Simulation summary

We ran r2SCAN meta-GGA on the Ta-terminated rock-salt TaN(111) / C11b MoSi2(110) junction (layers listed bottom to top, 7:3 commensurate supercell, up to 2.6% strain, close-packed directions misaligned by 19° between successive crystals) (remark: an idealized interface) and found that its net QTAIM charge per unit area of the lower TaN is 3.7 e/nm² and its areal net Bader charge of the upper MoSi2 is -3.7 e/nm².